crystal; symmetry; system; theory; remark; result
Ni4AuAgIn6; P2/m, monoclinic; neutral Ag_Ni center (site 3 of 4), 36-atom cell; DFT (PBEsol); -; density of states within about 0.4 eV of the Fermi energy 0.439 states/eV per atom
Pd6Cu2Ge; P-62m, hexagonal; neutral O_i center, 27-atom cell; hybrid DFT (HSE06); -; density of states within about 0.4 eV of the Fermi energy 0.329 states/eV per atom
Pd2AuSe3; P-3m1; Bi substituting for Au, 1 in 6; r2SCAN+SOC; -; density of states within about 0.4 eV of the Fermi energy 0.260 states/eV per atom
CaRhCoP2; I-4m2, tetragonal; neutral P_Rh center, 25-atom cell; hybrid DFT (HSE06); -; "density of states within about 0.4 eV of the Fermi energy 0.258 states/eV per atom; near-E_F spin polarization 6.69 %; net spin magnetization integrated over the cell 7.222 μ_B; maximum local spin moment 1.647 μ_B"
BaPtZn; P63/mmc, hexagonal; Rb_Ba center, 1 in 8; DFT (PBEsol); doubtful; density of states within about 0.4 eV of the Fermi energy 0.343 states/eV per atom
La2Zn3Ge; Pmm2; Hg substituting for Zn (next to 2 Ge and 1 Zn), 1 in 12; DFT (r2SCAN); -; density of states within about 0.4 eV of the Fermi energy 0.748 states/eV per atom
Ni4Cu3Al; Pmm2, orthorhombic; Sn_Al center, 1 in 4; r2SCAN+rVV10+SOC; -; density of states within about 0.4 eV of the Fermi energy 0.790 states/eV per atom
Zr3NbC2N2; R-3m, rhombohedral; neutral Zr_Nb center, 32-atom cell; vdW-DF2; -; density of states within about 0.4 eV of the Fermi energy 0.319 states/eV per atom
Pt3Ag; P-6m2, hexagonal; neutral Va_Pt center (next to 3 Ag and 9 Pt), 36-atom cell; DFT (PBEsol); -; density of states within about 0.4 eV of the Fermi energy 1.129 states/eV per atom
Pt3Cu17AuZn3; C2, monoclinic; -; rev-vdW-DF2; -; density of states within about 0.4 eV of the Fermi energy 0.346 states/eV per atom
NiAs-type AlP; P63/mmc; Si substituting for P, 2.78% Si; DFT (PBEsol); -; density of states within about 0.4 eV of the Fermi energy 0.209 states/eV per atom
LaPt4Zn; Cmmm, orthorhombic; Li_Zn center, 1 in 6; DFT (PBEsol); -; density of states within about 0.4 eV of the Fermi energy 0.439 states/eV per atom
Pd7Au; Fm-3m, cubic; Ni_Pd center (next to 2 Au and 10 Pd), 1 in 28; hybrid DFT (HSE06); -; "density of states within about 0.4 eV of the Fermi energy 0.582 states/eV per atom; near-E_F spin polarization -68.17 %; maximum local spin moment 1.476 μ_B"
Cu2SiTe4; I-42m, tetragonal; I_Te center, 3.12% I; hybrid DFT (HSE06); -; density of states within about 0.4 eV of the Fermi energy 0.500 states/eV per atom
Ti6N2O; P-31m; -; DFT (r2SCAN); -; density of states within about 0.4 eV of the Fermi energy 0.664 states/eV per atom
dititanium carbide; I41/amd, tetragonal; -; AM05; -; density of states within about 0.4 eV of the Fermi energy 0.511 states/eV per atom
Ba2Au3Sn4Ge; P-4m2, tetragonal; neutral Va_Au center (5-fold site), 30-atom cell; DFT (r2SCAN); -; density of states within about 0.4 eV of the Fermi energy 0.388 states/eV per atom
LaRuGe; P4/nmm, tetragonal; neutral H_i center, 24-atom cell; v2-sregTM; -; density of states within about 0.4 eV of the Fermi energy 0.657 states/eV per atom
Ti6Ga2C; P-62m, hexagonal; Zr_Ti center (14-fold site), 1 in 18; DFT (r2SCAN); -; density of states within about 0.4 eV of the Fermi energy 0.782 states/eV per atom
TaSn2; P3212, trigonal; As_Sn center, 1 in 18; BEEF-vdW; -; density of states within about 0.4 eV of the Fermi energy 0.430 states/eV per atom
YSi3; I4/mmm, tetragonal; Mo_Y center (site 2 of 2), 25% Mo; vdW-DF-cx; -; density of states within about 0.4 eV of the Fermi energy 0.408 states/eV per atom
Y3TiGa12; P4/mmm, tetragonal; neutral Ti_Y center (site 1 of 2), 32-atom cell; r2SCAN+SOC; -; density of states within about 0.4 eV of the Fermi energy 0.400 states/eV per atom
IrCoPt; I4mm, tetragonal; -; SOGGA; -; "density of states within about 0.4 eV of the Fermi energy 1.271 states/eV per atom; maximum local spin moment 1.656 μ_B"
B2 W0.5Mo0.5; Pm-3m, cubic; neutral Va_W center, 32-atom cell; revTPSS; -; density of states within about 0.4 eV of the Fermi energy 0.557 states/eV per atom
Mg2Pd8Zn; Cmmm; Li substituting for Mg, 1 in 6; DFT (PBEsol); -; density of states within about 0.4 eV of the Fermi energy 0.747 states/eV per atom
Ag3Cd2BiO6; C2/m, monoclinic; -; hybrid DFT (HSE06); doubtful: the average over energy may be far from the value at the Fermi level itself, and can even change the other way; density of states within about 0.4 eV of the Fermi energy 0.026 states/eV per atom
Cu3S2Cl2; I213, cubic; -; DFT (r2SCAN); -; density of states within about 0.4 eV of the Fermi energy 0.816 states/eV per atom
Mn2TiSe4; P1; -; DFT (PBEsol); -; "density of states within about 0.4 eV of the Fermi energy 0.615 states/eV per atom; near-E_F spin polarization -19.31 %; maximum local spin moment 3.584 μ_B"
Nb2Pd9Zn; P4/mmm, tetragonal; neutral Va_Pd center (site 2 of 4), 24-atom cell; hybrid DFT (HSE06); doubtful: the average over energy may be far from the value at the Fermi level itself, and can even change the other way; density of states within about 0.4 eV of the Fermi energy 0.376 states/eV per atom
BaAu4In6; P-6m2, hexagonal; -; DFT (r2SCAN); doubtful; density of states within about 0.4 eV of the Fermi energy 0.365 states/eV per atom
D019 Fe3Ga; P63/mmc, hexagonal; Ag_Ga center, 1 in 6; HISS; -; "density of states within about 0.4 eV of the Fermi energy 0.286 states/eV per atom; near-E_F spin polarization -33.06 %; net spin magnetization integrated over the cell 50.72 μ_B; maximum local spin moment 3.012 μ_B"
Ga3AlN2As2; Pm; neutral Al-on-As antisite (next to 4 Ga), 32-atom cell; DFT (r2SCAN); -; density of states within about 0.4 eV of the Fermi energy 0.086 states/eV per atom